Computed values

formula, system, theory, remark, segregation energy from the same sort of site in bulk RuAl (negative if bound) at the most stable site [eV]
"Σ3 (112) symmetric tilt grain boundary about the [1-10] axis in CsCl-type RuAl, with Al substituting for Ru", solute coverage 1.15 atoms/nm², RPBE, not checked against measurements, -0.64